First-principles data

We ran r2SCANh on 2H-AuAlO2 (P63/mmc) and found that its theoretical smallest valence-to-conduction band gap at the same k-point is 2.695 eV.

When BeMg4SSe4 (R3m) is calculated with GGA-PBEsol, the wavenumber of the lowest-lying optical phonon at the Brillouin zone centre (negative if imaginary) is 31.93 cm-1.

When NbWAu₈ (Cmmm, orthorhombic) is calculated with HSE06, the atomic volume is 17.2 Å3/atom.

We ran HSE06 on GeS₂ (I4̄2d, tetragonal) (-1.5% (001) biaxial strain) and found that its strain along the (001) plane normal is 1.565 %.

When TiPtZnIn (F-43m) is calculated with HSE06, the density of states within about 0.2 eV of the Fermi energy is 0.390 states/eV per atom, the average vF is 4.915 10⁵ m/s, the modulus of rigidity (Hill average) is 29.12 GPa, the Young's modulus E in the Hill approximation is 81.90 GPa, the C11 is 157.1 GPa and the C12 is 139.5 GPa.

We ran GGA-PBEsol on GeSnSe2 (C2/m) (remark: doubtful: differences from other cells or methods may come from unequal k-meshes, smearings or other settings) and found that its maximum phonon frequency at Γ (simulation cell) is 155.3 cm-1.

We ran r²SCAN on WRuNi₂ (I4/mmm, tetragonal) and found that its ρλ perpendicular to the c-axis is 9.783 10⁻¹⁶ Ω m² and its ρ × λ parallel to the c axis is 8.750 10⁻¹⁶ Ω m².

We ran r²SCAN on MgPtIn (F-43m) and found that its density of states within about 0.2 eV of the Fermi energy is 0.429 states/eV per atom, its average vF is 9.272 10⁵ m/s, its modulus of rigidity (Hill average) is 24.32 GPa, its Young's modulus E in the Hill approximation is 67.18 GPa, its C11 is 129.2 GPa and its C12 is 76.48 GPa.

When Cd₂Zn₃SSe₄ (R3m, rhombohedral) is calculated with HISS, the bulk modulus K is 63 GPa.

When HfRuAl₂ (F4̄3m, cubic) is calculated with GGA-PBEsol, the atomic volume is 15.5 Å3/atom.

We ran BEEF-vdW on TiPt₂Se₅Te (Cm, monoclinic) (at p = 6 GPa) and found that its density of states within about 0.2 eV of the Fermi energy is 0.210 states/eV per atom.

When CaZr₂TeO₈ (Cmmm, orthorhombic) (-3% (001) biaxial strain) is calculated with r²SCAN, the wavenumber of the lowest-lying optical phonon at the Brillouin zone centre (negative if imaginary) is 17.27 cm-1.

We ran GGA-PBEsol on CoGa₂ (P4/mmm, tetragonal) (-1% (110) biaxial strain) and found that its theoretical energy band gap is 0.00 eV.

When Rb₂Sc₂F₄Br₃Cl (I4mm, tetragonal) (-3% (001) biaxial strain) is calculated with DD-RSH-CAM, the theoretical smallest valence-to-conduction band gap at the same k-point is 7.794 eV.

We ran vdW-DF2 on AgInTe2 (I-42m) (+1% biaxial strain in the (110) plane) and found that its theoretical smallest valence-to-conduction band gap at the same k-point is 0.508 eV. As measured, unstrained AgInTe2 (I-42d) has a smallest direct gap of 1.12 eV (300 K, absorption).

When Ca₂SnO₄ (Pbam, orthorhombic) (at p = 12 GPa) is calculated with r²SCAN (remark: without LO-TO splitting), the ω_max(Γ) is 666 cm-1.

When Rb3TeF (Pm-3m) (+2% biaxial strain in the (001) plane) is calculated with LDA, the strain-induced change in total energy is 3.911 meV atom⁻¹ and the average in-plane stress (tensile positive) is 1.030 GPa.

We ran PET-OMAD-S (machine-learned potential) on GaAlTe₃ (R3c, rhombohedral) and found that its bulk modulus K is 56 GPa.

We ran HSE06+D3(BJ) on Nb₃SnS₈ (P3̄m1, trigonal) and found that its theoretical energy band gap is 0.00 eV.

When CaMg₃Rh₄N₄ (I4̄2m, tetragonal) is calculated with GGA-PBEsol, the atomic volume is 13.7 Å3/atom.

We ran r²SCAN on ZrRh₂Pd (P4/mmm, tetragonal) and found that its phonon contribution to the basal-plane electrical resistivity at 300 K is 15.01 μΩ·cm, its ρph(300 K) along c is 14.99 μΩ·cm, its electron-phonon interaction constant lambda is 0.368 and its average distance an electron travels between collisions at 300 K is 6.477 nm.

We ran PET-MAD-S 1.6 (machine-learned potential) on BaCu₂Si (P6₃/mmc, hexagonal) and found that its wavenumber of the lowest-lying optical phonon at the Brillouin zone centre (negative if imaginary) is 42.60 cm-1.

We ran LDA+SOC on Sn₃TaC (Pm3̄m, cubic) and found that its density of states within about 0.2 eV of the Fermi energy is 0.818 states/eV per atom.

We ran WC on CuAgSn (R-3m) and found that its density of states within about 0.2 eV of the Fermi energy is 0.316 states/eV per atom.